DFT results

formula & symmetry & case & functional & remark & ΔE_sub [eV] \\
\hline
As2 Ga7 P2 Sb3 & P1, no. 1 & Cd incorporated on the Ga sublattice (next to 4 Sb), 1 in 14 & GGA-PBEsol & - & 0.72 \\
Ti2PdNiSi4 & Pm & W substituting for Ti (7-fold site), 1 in 8 & HSE & doubtful: it includes the strain energy of another functional's geometry & 2.26 \\
C2 Cu1 Sb1 Sc4 & P6̄m2, no. 187 & Ga incorporated on the Sb sublattice, 1 in 4 & GGA-PBEsol & - & 0.43 \\
Cu2 Ti1 & Fd3̄m, no. 227 & Ta incorporated on the Ti sublattice, 1 in 8 & GGA-PBEsol & - & 0.50 \\
wurtzite ZnO & P6₃mc, no. 186 & H incorporated on the O sublattice, 1 in 24 & HSE & - & 4.61 \\
2H-SnS₂ & P3̄m1, no. 164 & Ag incorporated on the Sn sublattice, 1 in 9 & LDA & doubtful: it includes the strain energy of another functional's geometry & 2.52 \\
c-Zr₃N₄ & - & Br incorporated on the N sublattice, 1 in 16 & HSE & - & 5.85 \\
Co1 Ge1 O6 Tl2 & R3, no. 146 & Pb incorporated on the Tl sublattice (site 2 of 2), 1 in 8 & r²SCAN+rVV10 & doubtful: it includes the strain energy of another functional's geometry & -0.43 \\